Calculations on hexagonal Ag₂SbTe (P6̄m2) with MACE-MPA-0 (machine-learned potential) yield a bulk modulus of 57 GPa.

Calculations on cubic NiWTi₂ (Fm3̄m) with HSE06 yield a bulk modulus of 188 GPa.

With PBEsol, we obtain for orthorhombic In₂TiHf₅ (C222) a bulk modulus of 113 GPa.

With PBEsol, we obtain for KInSiGeO6 (C2) a bulk modulus of 97 GPa.